Calculated properties

We ran PBEsol on r2SCAN+rVV10 geometries on a zero-bias MIM junction of FE HfO2(111) (Pca2_1) with Ru(0001) on both sides (6 cation planes thick, hcp Ru strained to fit the film, abrupt single-domain model, polarization counted from cubic fluorite, with 1/2 N added for each outermost cation at its top interface, polarized toward the top interface) (remark: not checked against measurements) and found that its internal electric field along the film normal (positive along the polarization) is 2.2 MV/cm.
We ran RPBE on r2SCAN+rVV10 geometries on a slab of Pca2_1 Hf0.5Zr0.5O2(111) in contact on both sides with the (111) surface of short-circuited rhodium electrodes (6 cation planes thick, ordered alloy, fcc Rh strained to fit the film, abrupt single-domain model, polarization counted from cubic fluorite, with 1/2 N added for each outermost cation at its top interface, polarized away from the top interface) (remark: not checked against measurements) and found that its internal electric field along the film normal (positive along the polarization) is -3.0 MV/cm.
We ran TASK on r2SCAN+rVV10 geometries on a zero-bias MIM junction of FE Hf0.5Zr0.5O2(111) (Pca2_1) with Ru(0001) on both sides (thickness 6 cation planes, ordered alloy, hcp Ru electrodes strained onto the film, abrupt single-domain, P with respect to cubic fluorite, top interface with its first electrode layer replaced by W, P directed away from the top) (remark: not checked against measurements) and found that its internal electric field along the film normal (positive along the polarization) is 3.7 MV/cm.
We ran LDA on r2SCAN+rVV10 geometries on a polar o-phase (Pca21) Hf0.5Zr0.5O2 (001) layer between two grounded Si-terminated CoSi2 (001) contacts (8 cation planes thick, ordered alloy, fluorite-type CoSi2 strained to fit the film, abrupt single-domain model, polarization counted from cubic fluorite, with 1/2 O added and 1/2 H added for each outermost cation at its top interface, polarized toward the top interface) (remark: not checked against measurements; the electrode is strained by up to 5.1%; an electrode reconstructed) and found that its internal electric field along the film normal (positive along the polarization) is -4.2 MV/cm.
We ran RPBE on r2SCAN+rVV10 geometries on a polar Pca2_1 Hf0.5Zr0.5O2(001) slab between the Ti faces of two TiN(111) electrodes shorted together (8 cation layers thick, ordered alloy, rock-salt TiN strained to match the film, abrupt interfaces, single domain, polarization referenced to cubic fluorite, 1/6 extra O per outermost cation at the top interface, polarization pointing away from that interface) (remark: not checked against measurements; the film became distorted at an interface) and found that its internal electric field along the film normal (positive along the polarization) is -2.5 MV/cm.
We ran RPBE on r2SCAN+rVV10 geometries on a shorted MIM capacitor with a wurtzite Al0.67Sc0.33N(0001) dielectric and Mo(110) electrodes (8 cation planes thick, ordered alloy with zigzag chains of the rarer cation, bcc Mo strained to fit the film, abrupt single-domain model, with 1/3 N added for each outermost cation at its top interface, polarized away from the top interface) (remark: not checked against measurements; an electrode reconstructed) and found that its internal electric field along the film normal (positive along the polarization) is 1.4 MV/cm.
We ran LDA on r2SCAN+rVV10 geometries on a short-circuited TaC(111)/Zn0.67Mg0.33O(0001)/TaC(111) capacitor with a wurtzite film and C-terminated electrodes (8 cation layers thick, ordered alloy with minority cations in zigzag chains, rock-salt TaC strained to match the film, abrupt interfaces, single domain) (remark: not checked against measurements; a band edge is near the Fermi level in r2SCAN+rVV10, so carriers may spill into the film) and found that its internal electric field along the film normal (positive along the polarization) is 9.2 MV/cm.
We ran TASK on r2SCAN+rVV10 geometries on a shorted capacitor of polar (Pca21) Hf0.5Zr0.5O2 (111) between Pt(111) electrodes (6 cation planes thick, ordered alloy, fcc Pt strained to fit the film, abrupt single-domain model, polarization counted from cubic fluorite, with 1 O added for each outermost cation at its top interface, polarized away from the top interface) (remark: not checked against measurements; an electrode reconstructed) and found that its internal electric field along the film normal (positive along the polarization) is -5.1 MV/cm.
We ran PBEsol on r2SCAN+rVV10 geometries on a shorted capacitor of polar (Pca21) Hf0.5Zr0.5O2 (001) between Ta-ended TaN(111) electrodes (8 cation planes thick, ordered alloy, rock-salt TaN strained to fit the film, abrupt single-domain model, polarization counted from cubic fluorite, with 1 O removed for each outermost cation at its top interface, polarized away from the top interface) (remark: not checked against measurements) and found that its internal electric field along the film normal (positive along the polarization) is 1.8 MV/cm.
When a shorted MIM capacitor with a wurtzite AlN(0001) dielectric and Pt(111) electrodes (8 cation planes thick, fcc Pt strained to fit the film, abrupt single-domain model, with 2/3 N added for each outermost cation at its top interface, polarized away from the top interface) is calculated with RPBE on r2SCAN+rVV10 geometries (remark: not checked against measurements; an electrode reconstructed), the internal electric field along the film normal (positive along the polarization) is -1.8 MV/cm.
When wurtzite AlN(0001) sandwiched between short-circuited Ru(0001) electrodes (8 cation planes thick, hcp Ru strained to fit the film, abrupt single-domain model, with 1 N added for each outermost cation at its top interface, polarized away from the top interface) is calculated with PBEsol on r2SCAN+rVV10 geometries (remark: not checked against measurements), the internal electric field along the film normal (positive along the polarization) is -0.2 MV/cm.
We ran LDA on r2SCAN+rVV10 geometries on a metal-ferroelectric-metal stack of (001)-oriented P4mm PbZr0.5Ti0.5O3 and Ni(001) electrodes at zero bias (16 cation planes thick, ending in (Zr,Ti)O2 below and PbO above, ordered alloy, fcc Ni strained to fit the film, single domain, polarized toward the top interface) (remark: not checked against measurements) and found that its internal electric field along the film normal (positive along the polarization) is -1.3 MV/cm.
When a metal–ferroelectric–metal stack (P4mm KNbO3 (001) film, VN (001) electrodes, short-circuited) (16 cation planes thick, ending in NbO2 below and KO above, rock-salt VN strained to fit the film, started as one domain, polarized away from the top interface) is calculated with LDA on r2SCAN+rVV10 geometries (remark: not checked against measurements; sensitive to the k-mesh; carriers spilled into the film in r2SCAN+rVV10, so barriers and fields reflect a pinned band edge, not the interface), the internal electric field along the film normal (positive along the polarization) is 0.7 MV/cm.
When a metal-ferroelectric-metal stack of (001)-oriented P4mm PbZr0.5Ti0.5O3 and Rh(001) electrodes at zero bias (17-cation-plane film ending in (Zr,Ti)O2, chemically ordered alloy, fcc Rh lattice-matched to the film, atomically abrupt single-domain model) is calculated with TASK on r2SCAN+rVV10 geometries (remark: not checked against measurements; the electrode is strained by up to 6.0%), the internal electric field along the film normal (positive along the polarization) is -3.3 MV/cm.
When a zero-bias MIM junction of FE Hf0.5Zr0.5O2(001) (Pca2_1) with Mo(110) on both sides (8 cation planes thick, ordered alloy, bcc Mo strained to fit the film, abrupt single-domain model, polarization counted from cubic fluorite, with W in place of all the outermost cations and 1 O added for each outermost cation at its top interface, polarized away from the top interface) is calculated with LDA on r2SCAN+rVV10 geometries (remark: not checked against measurements; the film became distorted at an interface), the internal electric field along the film normal (positive along the polarization) is -5.3 MV/cm.
We ran RPBE on r2SCAN+rVV10 geometries on a short-circuited asymmetric capacitor of tetragonal PbTiO3 (001) (P4mm) on SrRuO3(001) with SrO termination, topped by Pt(001) (17 cation layers ending in TiO2, cubic perovskite SrRuO3 and fcc Pt coherently strained to the film, ideal abrupt interfaces, single-domain, P ↓ spontaneously reversed from P ↑) (remark: not checked against measurements; carriers spilled into the film in r2SCAN+rVV10, so barriers and fields reflect a pinned band edge, not the interface) and found that its internal electric field along the film normal (positive along the polarization) is -2.8 MV/cm.